Compound	System	Functional	Remark	Result
a free-standing (011) film of 8 cation layers cut from polar orthorhombic (Pca21) ZrO2	polar axis c, with 3 × (O replaced by NH) on each face per 38 Å² cell	r2SCAN+rVV10	not checked against measurements; it may have no barrier to the lower form; sensitive to the arrangement of H; only metastable; the k-mesh can miss a band edge	ionization potential of the positively poled surface 4.19 eV; E_vac − E_VBM at the negative polar surface 5.22 eV; EA (positive polar face) 1.06 eV; depth of the conduction band minimum below the vacuum level of the negative polar face 2.08 eV; theoretical VBM–CBM gap (counting any surface states) 3.1 eV
a free-standing (001) film of 6 cation layers cut from anatase (I41/amd) TiO2	at -2% biaxial strain, bare	one-shot HSE06 on r2SCAN+rVV10 orbitals and geometries	not checked against measurements; the k-mesh can miss a band edge	ionization energy averaged over both surfaces 7.71 eV